With optPBE-vdW, we obtain for the (10-10) face of rubidium nickel tribromide in P63/mmc (slab thickness = 18.8 Å) (remark: not the ground state; doubtful: it includes the strain energy of another functional's geometry) a surface energy of 0.2 J/m2. With PBEsol, we obtain for the (100) surface of BaAgBi in P4/nmm (10.0 Å film) a surface energy of 0.6 J/m2. Calculations on the (100) face of FeLiCl4 in I-4 (slab thickness = 5.6 Å) with PBEsol yield a surface energy of 0.1 J/m2. With PBEsol, we obtain for the (11-20) face of InAuSb in P3m1 (slab thickness = 6.1 Å) a surface energy of 0.6 J/m2. With PBEsol+D3, we obtain for the (110) face of AgNaC2 in P4/mmm (slab thickness = 15.8 Å) (remark: doubtful: it includes the strain energy of another functional's geometry) a surface energy of 0.4 J/m2. With PET-OMat-S (machine-learned potential), we obtain for the (010) face of HgCd2SeTe2 in Cmc21 (slab thickness = 7.8 Å) a surface energy of 0.1 J/m2. With rigid-ion Morse (force field), we obtain for the (0001) face of iron(III) oxide in R-3c (slab thickness = 6.6 Å) a surface energy of 3.6 J/m2. Experimentally, Fe2O3 (R-3c) has a mean surface energy of 1.357 J/m². Calculations on the (110) face of Hf5CN4 in I4/mmm (slab thickness = 9.0 Å) with r2SCAN+SOC (remark: doubtful: it includes the strain energy of another functional's geometry) yield a surface energy of 1.7 J/m2. With MS-PBEl, we obtain for the (001) surface of Ag2ClF2 in Fddd (7.1 Å film) (remark: doubtful: it includes the strain energy of another functional's geometry) a surface energy of 0.0 J/m2. Calculations on the (001) face of Pt3V in P21/m (slab thickness = 8.9 Å) with MACE-MPA-0 (machine-learned potential) yield a surface energy of 1.8 J/m2. Calculations on the (100) surface of Pt2NiZn in I4/mmm (5.8 Å film) with AM05 (remark: doubtful: it includes the strain energy of another functional's geometry) yield a surface energy of 2.4 J/m2. With r2SCAN, we obtain for the (10-10) face of InRhY in P-62m (slab thickness = 19.2 Å) a surface energy of 1.3 J/m2. Calculations on the (110) surface of Ag4Cu in P4/mmm (6.1 Å film) with EAM (force field) yield a surface energy of 1.0 J/m2. Calculations on the (110) face of InCuPtHf in F-43m (slab thickness = 9.1 Å) with PBEsol yield a surface energy of 1.6 J/m2. With HSE06, we obtain for the (001) face of Sn2Au3Ge2 in C2/m (slab thickness = 12.5 Å) (remark: doubtful: it includes the strain energy of another functional's geometry) a surface energy of 0.8 J/m2. Calculations on the (010) surface of Cu2TeSe3 in Cc (5.7 Å film) with TM (remark: doubtful: it includes the strain energy of another functional's geometry) yield a surface energy of 0.3 J/m2.